First-principles data

| crystal | space group | system | theory | remark | result |
|---|---|---|---|---|---|
| Cu2O(100) with 5.6 bridging OH per nm² (a model of copper's native oxide) | - | reaction O-H* + Ru(tmm)(CO)3 → O-Ru(CO)3(tmm·H)* (Ru(tmm)(CO)3 = tricarbonyl(trimethylenemethane)ruthenium) at a full inhibitor layer of butanethiol (bound by BuSH + OH* → C4H9S* + H2O; 5.6 per nm²), less one molecule per cell,, 1.43 nm² cell, gas at 10 Pa | transition-state theory on rev-vdW-DF2//r²SCAN+rVV10 | not checked against measurements; from a constrained structure, not a true saddle; the final products' energy is unknown; with estimated vibrations | log10 of the net rate per site in s⁻¹ at 150 °C, for this reaction in the absence of competing ones -51.7; log10 of the net rate per site in s⁻¹ at 250 °C, for this reaction in the absence of competing ones -42.0; log10 of the net rate per site in s⁻¹ at 350 °C, for this reaction in the absence of competing ones -35.4 |
| gas-phase reaction Zr(MeCp)2Me(OMe) + H2O → Zr(MeCp)2(OH)(OMe) + CH4 | - | - | ωB97M-V//PBE0-D3(BJ) | not checked against measurements; the barrier from the reactants' complex may be much higher | one-step activation enthalpy at 298 K relative to the separated reactants 42.5 kJ/mol; Δ‡G (one step, 298 K, 1 bar, from separated reactants) 93 kJ/mol; Δ‡G (one step, 500 K, 1 bar, from separated reactants) 127 kJ/mol; Δ‡G (one step, 700 K, 1 bar, from separated reactants) 159 kJ/mol |
| non-crystalline Al2O3 with 7.2 surface OH groups per square nanometer | - | reaction O-[C4H12NSi]* + HfCl4 → O-HfCl3* + [C4H12NSi]Cl at a full inhibitor layer of bis(dimethylamino)dimethylsilane (bound by SiMe2(NMe2)2 + H* → SiC4H12N* + C2H7N; 1.8 per nm²), less one molecule per cell,, 1.11 nm² cell | optB88-vdW//r²SCAN+rVV10 | not checked against measurements; one patch of a glass that a learned potential made; the slab has a lower form | ΔEr for forming the adsorbed products from the non-interacting reactants -1.06 eV; ΔE, separated reactants → separated products 0.22 eV |
| ZrN | Fm-3m, cubic | Mn-for-N substitution | DFT-r2SCAN | - | Bader charge on Mn -1.70 e; Mn site moment, m(Mn) 0.0 μB; Ω_rel 11.5 Å^3; minimum Mn-Zr distance 2.35 Å |
| non-crystalline TiO2 with 4.1 surface OH groups per square nanometer | - | reaction OH* + EtOH → OEt* + H2O (EtOH = ethanol), 1.46 nm² cell, gas at 10 Pa | transition-state theory on ωB97M-V//r²SCAN+rVV10 | not checked against measurements; one patch of a glass that a learned potential made | Arrhenius desorption energy E_des of the gaseous product, T = 250 °C 0.62 eV; log10 of the rate coefficient for desorption of the gaseous product in s⁻¹ at 250 °C 10.1 |
| pristine RuAl (110) facet | - | Ru atom (bonded to 4 O, and to 2 Al and 2 Ru of the surface) of intact adsorbed RuO4, coverage 1.00 per nm² | RPBE ΔSCF on r²SCAN+rVV10 geometries | its lab check passed, but had no case like this; partly dissociated, with a bond stretched by over 18%; its calibration, in a metal, may not carry over; at best metastable, as a reacted form is lower; less sure for a transition metal in a compound | binding energy of the Ru 3d5/2 photoemission line (zero at the Fermi level, calibrated using one measured line) 279.56 eV |
| wurtzite AlN | P63mc | Be on Al's site next to a vacancy of Al, net spin 1 μB at charge -1 and 0 μB at charge -2 | DFT-HSE06 | the spin is unsure; may be a broken-symmetry spin state; the pair isn't bound at some charges; such values missed their lab check | Franck–Condon shift dFC in charge state -1, from the geometry of charge state -2 0.62 eV; Huang–Rhys factor S for relaxation in charge state -1 from the geometry of charge state -2 8.6; ħω_eff, charge state q = -1, along the -1/-2 configuration coordinate 62 meV; Franck–Condon shift dFC in charge state -2, from the geometry of charge state -1 0.64 eV; Huang–Rhys factor S for relaxation in charge state -2 from the geometry of charge state -1 8.5; ħω_eff, charge state q = -2, along the -1/-2 configuration coordinate 66 meV |
| In_5 on the (101) surface of α-cristobalite SiO2 bearing 4.9 F atoms per nm² | - | lowest flat-lying form | r²SCAN+rVV10 | - | shortest In-In bond length in the cluster 2.80 Å; minimum distance to surface F atoms 3.32 Å; total Bader charge of the cluster 0.20 e; sum of the Hirshfeld spin moments of the cluster atoms 1.0 μB; E_adh, frozen free-cluster reference (positive = bound) 0.56 eV |